YTe2 (P4/nmm): theory against experiment

Lattice constant c: lab: 8.912 Å (Cu2Sb type) | calculated: r²SCAN 8.889 Å
Lattice constant a: lab: 4.291 Å (Cu2Sb type) | calculated: r²SCAN 4.45 Å